Calculated properties

Formula, Space group, Theory, Result
Zr₅YN₄, #12, DFT (r2SCAN), heat of formation -1.5 eV atom⁻¹
Bi₂BaO₄, #12, DFT (r2SCAN), ε_elec from r2SCAN 4.00
InCdAg₂, #25, DFT (r2SCAN), average volume per atom 19 Å³/atom
Zr6CN2, P-31m, DFT (r2SCAN), "principal plasma energy ratio ħω_p,mid/ħω_p,max 0.99; α_sol (flat surface) 51 %; daylight transmittance at a film thickness of 10 nm 32 %; plasmonic figure of merit −ε′/ε″ at 633 nm 0.00; 633 nm reflectivity 48 %; reflectance contrast between polarisations at 633 nm 0 points"
(512̄) Ga₇Au₄Y₃ surface, #12, DFT (r2SCAN), E_surf 1.0 J m⁻²
β-AlLi₅O₄, -, DFT (r2SCAN), heat of formation -2.4 eV atom⁻¹
Ca₂OSe, #59, hybrid DFT (HSE06), heat of formation -2.6 eV atom⁻¹
V₂Ta₂BaO₁₁, #166, "an independent-particle absorption spectrum (r2SCAN, shifted to HSE06's gap)", computed blueshift of the optical absorption onset from the electronic band gap 0.40 eV; birefringence at a wavelength of 589 nm 0.011; 589 nm refractive index 2.06